rhombohedral Ca<sub>2</sub>CuO<sub>2</sub>Cl [R-3m] by HSE06 hybrid DFT → computed band gap 4.18 eV
Mn2Fe7 [P-3m1] by r2SCAN meta-GGA → magnetic moment 2.91 μB/atom
Ca2CuCoN2 [Pmmm] by r2SCAN meta-GGA → magnetic moment 0.00 μB/atom
YHf2Ru3 [P4/mmm] by Meep, on r2SCAN → contrast for dense lines and spaces on the mask 93.5 %, mask's best-focus shift between two pitches 6.5 nm